{"formula": "ReMoO6", "sg": "Imma", "case": "P = 4.5 GPa", "xc": "PBEsol", "density of electronic states g(E) within roughly 0.4 eV on either side of the Fermi level [states/eV per atom]": 0.162}
{"formula": "ordered Ga0.5Al0.5Ni", "sg": "Fm-3m", "xc": "WC", "density of electronic states g(E) within roughly 0.2 eV on either side of the Fermi level [states/eV per atom]": 0.423, "average Fermi velocity [10⁵ m/s]": 7.206}
{"formula": "ordered Cd0.5Zn0.5O", "sg": "P1", "xc": "PET-MAD-S 1.6+D3(BJ) (machine-learned potential)", "volume [Å3/atom]": 13.7}
{"formula": "VSn4S9Se", "sg": "P3m1", "case": "(0001)-plane biaxial strain: +2.4%, cell clamped out of plane", "xc": "PBEsol", "magnetic moment [μB per atom]": 0.07}
{"formula": "ordered CdSe0.5Te0.5", "sg": "R3m", "xc": "HSE06", "calculated energy band gap [eV]": 1.10}
{"formula": "ZrMoS4", "sg": "P-6m2", "xc": "GFN1-xTB (tight binding)", "remark": "doubtful: it relaxed to a cell whose proportions differ from the given one's by over 8%", "calculated lowest direct bandgap [eV]": 0.807}
{"formula": "phenacite-type trigermanium tetranitride", "xc": "PBE", "volume [Å3/atom]": 13.0}
{"formula": "Ti5Co11", "sg": "P4mm", "case": "ε_biax = -0.8% in the (100) plane", "xc": "PET-OMat-S (machine-learned potential)", "strain energy [meV/atom]": 0.933, "mean biaxial stress (tension positive) [GPa]": -1.571}